formula, symmetry, case, functional, remark, result, lab value
Sn2O3 (tin sesquioxide), R-3, "+2.4% biaxial strain in the (0001) plane, other dimensions held", HSE06 hybrid DFT, -, calculated bandgap 3.23 eV, -
NbSn3S8, P-3m1, -, HSE06+D3(BJ), -, bulk modulus B0 45 GPa, -
hexagonal sodium phosphide, -, -, PET-OMAD-S (machine-learned potential), -, modulus of rigidity (Hill average) 14.62 GPa; aggregate Young's modulus Y (VRH) 36.58 GPa; single-crystal elastic constant C11 48.01 GPa; single-crystal elastic constant C12 20.39 GPa; single-crystal elastic constant C13 6.09 GPa; single-crystal elastic constant C33 59.72 GPa, -
AgHg2GaS4, I-42m, -1% biaxial strain in the (001) plane, HSE06 hybrid DFT, without LO-TO splitting, maximum zone-center phonon frequency (no LO-TO splitting) 337 cm-1, -
CsK2Cu3As2, R-3m, -, B3LYP, -, volume 28.4 Å³/atom, -
scheelite-type calcium molybdate, I4_1/a, +1% biaxial strain in the (110) plane, HSE06+BSE, -, binding energy of the lowest Q = 0 exciton 1.448 eV; optical gap (lowest bright exciton) 3.951 eV; BSE refractive index at 589 nm 2.069, "unstrained CaMoO4 (powellite, tetragonal, I41/a): refractive index 1.974 (at 589 nm)"
LiBaInSb2, I-4m2, -, B3PW91, -, calculated minimum direct band gap 0.780 eV, -
Pb4HgSe3Te2, R3m, -, DD-r2SCANH, "doubtful: the cells may differ in a second way, such as a distortion that only some of them made, so their differences needn't come from the stated change", calculated minimum direct band gap 1.033 eV, -